DFT results

Task: estimate the DFT-LDA result for rhombohedral CdInSbTe (space group R3m).
Answer: E_f -0.16 eV per atom